Simulation summary

Q: What does transition-state theory on r²SCAN+rVV10 with RPBE's prefactor give for a single Cr atom adsorbed at a close-packed step of Ni(100) (remark: this method missed its lab check on barriers)?
A: The rate per path of descending the step by a hop (25 °C) is 0.011 s⁻¹, the rate per path of descending the step by a hop (100 °C) is 8.9 s⁻¹, the rate per path of descending the step by a hop (250 °C) is 19000 s⁻¹ and the rate per path of descending the step by a hop (400 °C) is 1.4e+06 s⁻¹.

Q: What does transition-state theory on PBEsol give for a single Ti adatom at a B step (with a triangular microfacet) of Hf(0001) (remark: the same calculation in r2SCAN+rVV10 missed its lab check on barriers; functionals disagree on its spin)?
A: The rate per path of descending the step by a hop (25 °C) is 1e-08 s⁻¹, the rate per path of descending the step by a hop (100 °C) is 0.00011 s⁻¹, the rate per path of descending the step by a hop (250 °C) is 4.9 s⁻¹ and the rate per path of descending the step by a hop (400 °C) is 1800 s⁻¹.

Task: estimate the transition-state theory on RPBE with PBEsol's prefactor result for a single adatom of Mg at a step of type A (square microfacet) on Ti(0001) (remark: the same calculation in r2SCAN+rVV10 missed its lab check on barriers).
Answer: rate per path of descending the step by a hop (25 °C) 3.8 s⁻¹, rate per path of descending the step by a hop (100 °C) 960 s⁻¹, rate per path of descending the step by a hop (250 °C) 530000 s⁻¹ and rate per path of descending the step by a hop (400 °C) 1.7e+07 s⁻¹

Task: estimate the transition-state theory on r²SCAN+rVV10 with PBEsol's prefactor result for a single Ta atom adsorbed at a close-packed step of V(110) (remark: this method missed its lab check on barriers; the adatom is metastable, as it's lower once it enters or rearranges the surface).
Answer: rate per path of descending the step by a hop (25 °C) 2.9e-23 s⁻¹, rate per path of descending the step by a hop (100 °C) 2.7e-16 s⁻¹, rate per path of descending the step by a hop (250 °C) 2.5e-08 s⁻¹ and rate per path of descending the step by a hop (400 °C) 0.00063 s⁻¹

Q: What does transition-state theory on RPBE with PBEsol's prefactor give for a single Zn adatom at an A step (with a square microfacet) of Pd(111) (remark: the same calculation in r2SCAN+rVV10 missed its lab check on barriers; the slab's magnetism may be an artefact)?
A: The rate per path of descending the step by a hop (25 °C) is 5.6e+07 s⁻¹, the rate per path of descending the step by a hop (100 °C) is 4.8e+08 s⁻¹, the rate per path of descending the step by a hop (250 °C) is 5.5e+09 s⁻¹ and the rate per path of descending the step by a hop (400 °C) is 2.1e+10 s⁻¹.

Q: What does transition-state theory on r²SCAN+rVV10 give for a single Mo adatom at an A step (with a square microfacet) of Mg(0001) (remark: this method missed its lab check on barriers; the adatom is metastable, as it's lower once it enters or rearranges the surface)?
A: The rate per path of descending the step by a hop (25 °C) is 49000 s⁻¹, the rate per path of descending the step by a hop (100 °C) is 1.6e+06 s⁻¹, the rate per path of descending the step by a hop (250 °C) is 8.9e+07 s⁻¹ and the rate per path of descending the step by a hop (400 °C) is 8.2e+08 s⁻¹.

Q: What does transition-state theory on r²SCAN+rVV10 give for a single Mg atom adsorbed at a close-packed step of Au(100) (remark: this method missed its lab check on barriers)?
A: The rate per path of descending the step by a hop (25 °C) is 0.0026 s⁻¹, the rate per path of descending the step by a hop (100 °C) is 3.3 s⁻¹, the rate per path of descending the step by a hop (250 °C) is 11000 s⁻¹ and the rate per path of descending the step by a hop (400 °C) is 1e+06 s⁻¹.

Task: estimate the transition-state theory on r²SCAN+rVV10 with RPBE's prefactor result for a single Hf adatom at an A step (with a square microfacet) of Co(0001) (remark: this method missed its lab check on barriers).
Answer: rate per path of descending the step by a hop (25 °C) 4.5e-05 s⁻¹, rate per path of descending the step by a hop (100 °C) 0.089 s⁻¹, rate per path of descending the step by a hop (250 °C) 510 s⁻¹ and rate per path of descending the step by a hop (400 °C) 62000 s⁻¹